As2BaO8Pt (C2/m), antimony substituting for arsenic, substitution level 1/6 by SOGGA (remark: doubtful: it includes the strain energy of another functional's geometry) => substitutional energy 0.72 eV
AlOY3 (Pm-3m), lutetium substituting for yttrium, substitution level 1/24 by PET-MAD-S 1.6 (machine-learned potential) => substitutional energy 0.04 eV